DFT results

Compound & Space group & Theory & K_0 [GPa] & measured \\
\hline
HoBCO (Cu₃HoBa₂O₇) & - & r2SCAN & 128 & bulk modulus = 167 GPa (powder, oxygen content 7-δ, high-pressure X-ray diffraction) \\
Sn₆Co₇Ti₄ & R3̄m, no. 166 & r2SCAN & 121 & - \\
Ga₂Ti₆O & Fm3̄m, no. 225 & r2SCAN & 146 & - \\
C₁₀H₉BrO₅ & P1̄, no. 2 & r2SCAN+rVV10 & 14 & - \\
Zn₂Ni₃Y & Cmmm, no. 65 & r2SCAN & 134 & - \\
Ag₃PdLa₃ & Imm2, no. 44 & r2SCAN & 53 & - \\
MnBa₂O₃ & C2/c, no. 15 & r2SCAN+U & 75 & - \\
SrLaAgSe2S & Cmcm & r2SCAN+rVV10 & 52 & - \\
Al₂Rh₄FeSc & P4/mmm, no. 123 & r2SCAN & 196 & - \\
CuPd₂Hf & I4/mmm, no. 139 & r2SCAN & 181 & - \\
BaAgAl6 & P4/mmm & r2SCAN & 64 & - \\
Al₅AgS₈ & F4̄3m, no. 216 & r2SCAN & 92 & - \\